* Ge [Fd-3m], periodically ordered alloy containing 1 Pb_Ge per 16 Ge lattice sites, neutral Ge<sub>15</sub>Pb supercell, space group F-43m, uniaxial tension along [111], all other stress components relaxed: PBEsol true tensile stress σ at ε = 1% 1.03 GPa, true tensile stress σ at ε = 2.5% 2.76 GPa, true tensile stress σ at ε = 5% 5.30 GPa, true tensile stress σ at ε = 7.5% 7.76 GPa, true tensile stress σ at ε = 10% 9.40 GPa, true tensile stress σ at ε = 12.5% 10.6 GPa
* Si [Fd-3m], pulled along [100] under a steady isostatic pressure of 8 GPa, otherwise free to deform, stress and strain zeroed after pressurization: RPBE (remark: past the first instability in r2SCAN) true tensile stress σ at ε = 22.5% 28.8 GPa, true tensile stress σ at ε = 23.8% 28.7 GPa, true tensile stress σ at ε = 25% 27.8 GPa
* AlN [P63mc], wurtzite structure, in tension along [2-1-13], other stresses relaxed: PBEsol true tensile stress σ at ε = 1% 2.87 GPa, true tensile stress σ at ε = 2.5% 7.07 GPa, true tensile stress σ at ε = 5% 13.8 GPa, true tensile stress σ at ε = 7.5% 20.0 GPa, true tensile stress σ at ε = 10% 25.6 GPa, true tensile stress σ at ε = 12.5% 30.6 GPa
* Al [Fm-3m], uniaxial deformation normal to the (110) planes, Poisson effect suppressed: RPBE (remark: past the first instability in r2SCAN) true tensile stress σ at ε = 18% 8.91 GPa, true tensile stress σ at ε = 21% 9.31 GPa, true tensile stress σ at ε = 24% 9.62 GPa, true tensile stress σ at ε = 27% 9.86 GPa, true tensile stress σ at ε = 30% 10.0 GPa, true tensile stress σ at ε = 33% 10.2 GPa